DFT results

Task: estimate the r²SCAN+rVV10//rev-vdW-DF2 result for CH2NCCH* → CHCN* + CH2* on the Al/Cu-terminated η2-CuAl(001) surface, indexed with b < c < a (remark: the same calculation in rev-vdW-DF2 missed its lab check).
Answer: E_TS − E_IS, with the adsorbed reactant as initial state 1.30 eV and saddle-point energy with respect to the gaseous reactant -2.40 eV